Simulation summary

ScAl2N3 (P3m1) (at 12 GPa) was studied in PBEsol (remark: without LO-TO splitting), where its ω_max(Γ) equals 822 cm^-1. Within r2SCAN+D3(BJ), Lu₂PbF₂ (R3̄m) (remark: without LO-TO splitting) is found to have an ω_max(Γ) of 334 cm^-1. TiNi₅ (Cmmm) (-3% uniaxial strain along [001], other dimensions held) was studied in MACE-MPA-0 (machine-learned potential) (remark: without LO-TO splitting), where its ω_max(Γ) equals 282 cm^-1. NbRuMo₄ (Cmm2) was studied in PET-OMAD-S (machine-learned potential) (remark: without LO-TO splitting), where its ω_max(Γ) equals 249 cm^-1.